amorphous InGaZnO4, O atom (bonded to 2 In and 1 Zn; to 2 In and 2 Zn without the defect; 1.79 Å from the defect) at an O vacancy (charge 0; the missing O was bonded to 3 In and 1 Ga; nearest metals In at 1.9 Å, In at 2.0 Å, In at 2.5 Å, Ga at 2.5 Å and Ga at 2.9 Å)
functional: r²SCAN
remark: not checked against measurements; a learned potential made the glass; with the core hole its sign may differ
initial-state oxygen 1s core-electron binding energy minus its mean value in the film without defects: -0.46 eV
initial-state ΔBE(O 1s) vs. the same atom without the defect: 0.06 eV

otherwise clean Si(001)-2×1, with its top layer of Ge, reaction SiHCl* → Si* + HCl(g) (elimination from an adsorbed fragment; the group's Cl leaves with one of its own H atoms) bridging the two atoms of one dimer (Ge and Ge), 2.36 nm² cell
functional: HSE06-D3(BJ)//r2SCAN+rVV10
remark: not checked against measurements
forward activation energy: 2.21 eV
ΔE‡_rev (referenced to an intermediate): 0.68 eV
ΔE‡_overall, largest rise from any state to a subsequent one, desorption step included: 2.27 eV

(-111) face of bare monoclinic HfO2, ordered monolayer of the thiol C7H8S (R-SH → RS* + H*, R = benzyl, H* on a surface anion)
functional: optB88-vdW on rev-vdW-DF2 geometries
remark: not checked against measurements; a small difference, which magnifies errors; at one density or more, protons moved, so the layer isn't quite the equation's product
incremental reaction energy per added molecule (2.29 → 4.58 nm⁻², negative if exothermic): -1.3 eV

the intermediate in the aqueous cleavage of the Ge-Sn bond of GeH3-SnH3 (a cluster model of GeSn) by F⁻, 3 further explicit waters, etchant at 1 mol/L, direct path with no adduct; at this point: with the bond broken and a new group on the center
functional: B3LYP-D4/C-PCM
length of the Ge–Sn bond to the leaving group: 4.426 Å

Rh (space group Fm-3m), freestanding 1.21 nm (110) film, slab of 9 atomic layers, ordered Cl adlayer (9.8 atoms/nm²) on the top surface, 300 K, transport along [1-10]
functional: PBEsol on rescaled r2SCAN geometries
remark: not checked against measurements; functionals differ widely on its moments; the adsorbed atoms are so close that they probably repel and overlap
width-normalized ballistic conductance at ΔE_F = -0.2 eV: 23.4 G₀/nm
width-normalized ballistic conductance at ΔE_F = -0.1 eV: 23.7 G₀/nm
width-normalized ballistic conductance at ΔE_F = +0.1 eV: 26.1 G₀/nm
width-normalized ballistic conductance at ΔE_F = +0.2 eV: 26.2 G₀/nm

hydroxylated monoclinic ZrO2(-111), with 4.5 bridging OH per nm², reaction [C4H9S]* + HfCl4 → Cl* + [C4H9S]HfCl3 at a full inhibitor layer of butanethiol (bound by BuSH + OH* → C4H9S* + H2O; 3.0 per nm²), 1.33 nm² cell, gas at 10 Pa
functional: transition-state theory on r2SCAN+rVV10
remark: not checked against measurements; no saddle was found; the adsorbed product is only the whole precursor, with a bridging ligand; the products lie above the transition state; with estimated vibrations
log10(r_net / s⁻¹) per site at 150 °C, competing reactions neglected: -18.6
log10(r_net / s⁻¹) per site at 250 °C, competing reactions neglected: -11.3
log10(r_net / s⁻¹) per site at 350 °C, competing reactions neglected: -6.3

α-Si3N4 (space group P31c), interstitial K, with the pure elements as reservoirs
functional: rev-vdW-DF2 with HSE06 band edges
remark: a lower state may be missing; not checked against measurements
E_form (E_F at midgap): 0.65 eV
ground-state defect charge for E_F − E_V = E_g/2: 1 e

interstitial hydrogen in amorphous indium gallium zinc oxide (In:Ga:Zn = 2:1:3), realization no. 4 of the 162-atom cell
functional: HISS
remark: a learned potential made the glass; not checked against measurements
charge transition level ε(+1/-1) below the CBM using the lowest-energy site of each charge state (-1 state restricted to the hydride): -0.80 eV

cleavage of the Ta–O bond by aqueous F⁻ in the TaO(OH)2-OTaO(OH)2 cluster model of Ta2O5, extra explicit waters: 3, etchant: 1 M, path: new group binds to the metal first
functional: ωB97M-V/SMD//B3LYP-D4
remark: this method missed its lab check; the metal has fewer neighbors than in many solids, so may react far more easily than its film; the metal may hold too few waters; ωB97M-V's barriers on metals are below measured ones; forms with a further bridge, which can be much lower, were left out
electronic part (gas phase) of the Gibbs activation barrier at 25 °C: 113.7 kJ/mol
continuum solvation term of the activation Gibbs energy ΔG‡ at 25 °C: -47.1 kJ/mol
ZPE contribution to ΔG‡ at 25 °C: -4.2 kJ/mol
thermal enthalpy component of the free energy barrier at 25 °C: 1.3 kJ/mol
−TΔ‡S (25 °C): -6.6 kJ/mol

silicon (100) surface in the 2×1 reconstruction with one fluorine atom at each end of every dimer, etch step (*Si)2(*SiF)SnF + HF(g) → (*Si)2SnF2 + *SiHF (HF breaking the Sn-Si dimer bond; Sn in place of the reacting Si atom), A_cell = 1.18 nm²
functional: transition-state theory on HSE06-D3(BJ)//r2SCAN+rVV10
remark: r2SCAN+rVV10 missed its lab check on barriers
log10 of the reaction rate per free site in s⁻¹ from the gas phase at 1 Torr and 25 °C: -13.0
log10 of the reaction rate per free site in s⁻¹ from the gas phase at 1 Torr and 250 °C: -6.2
log10 of the reaction rate per free site in s⁻¹ from the gas phase at 1 Torr and 600 °C: -2.5
log10 of the elementary-step rate constant in s⁻¹ from the adsorbed state at T = 25 °C: -6.9
log10 of the elementary-step rate constant in s⁻¹ from the adsorbed state at T = 250 °C: 1.4

LaSi2 (space group I41/amd), off-center La on Si's site
functional: RPBE + dilute-defect thermodynamics
remark: not checked against measurements
effective defect formation energy in the stoichiometric compound at low temperature: 5.54 eV

one Mg atom on free-standing monolayer 1H-WSe2 with a vacancy of one W and three of its Se neighbours (cut from the upper face)
functional: RPBE on r2SCAN+rVV10 geometries
remark: not checked against measurements; leaving the opening costs more
energy barrier for penetration through the sheet from above, measured from the landing site: 0.38 eV
activation energy for passing through the sheet from below, starting from the landing site: 0.02 eV

adsorbed layer of Zn atoms on Mo(110), slab cell with a surface area of 1.12 nm²
functional: optB88-vdW//rev-vdW-DF2
remark: not checked against measurements
average E_ads at 0.9 adsorbates/nm², negative for exothermic adsorption: -1.45 eV
average E_ads at 14.3 adsorbates/nm², negative for exothermic adsorption: -1.74 eV
average E_ads at 18.7 adsorbates/nm², negative for exothermic adsorption: -1.50 eV

amorphous Ga2O3, Ga atom (neighbours O at 1.82, 1.84, 1.88 and 1.88 Å; nearest metal Ga at 3.11 Å; 4.18 Å from the defect) at an O vacancy (charge +1; the missing O was bonded to 3 Ga; nearest metals Ga at 1.7 Å, Ga at 2.5 Å, Ga at 2.6 Å, Ga at 3.6 Å and Ga at 3.6 Å)
functional: LAK on r2SCAN geometries
remark: not checked against measurements; a learned potential made the glass; the isotropic part lacks core polarization; this form is never the stable one in HSE06
isotropic hyperfine coupling a_iso of gallium-69: 75.5 MHz
⁶⁹Ga hyperfine tensor eigenvalue closest to zero: 72.6 MHz
gallium-69 principal hyperfine parameter A of intermediate magnitude: 72.9 MHz
largest-magnitude ⁶⁹Ga A-tensor principal component: 81.1 MHz

gas-phase reaction MoBr5 + SiH4 → MoHBr4 + SiH3Br
functional: ωB97M-V//PBE0-D3(BJ)
remark: not checked against measurements
one-step enthalpic barrier at 298 K, measured from the isolated reactants: 49.0 kJ/mol
Gibbs free energy of activation at 298 K and 1 bar (one step, relative to separated reactants): 94 kJ/mol
Gibbs free energy of activation at 500 K and 1 bar (one step, relative to separated reactants): 126 kJ/mol
Gibbs free energy of activation at 700 K and 1 bar (one step, relative to separated reactants): 158 kJ/mol

F_Se in free-standing monolayer 1T-HfSe2
functional: rev-vdW-DF2
remark: a shallow level, mostly set by the cell's size; depends on the cell's size; such values missed their lab check
(+/0) CTL above the VBM: 0.41 eV
(+/0) CTL below the CBM: 0.16 eV
vacuum-referenced (+1/0) charge transition level: -5.29 eV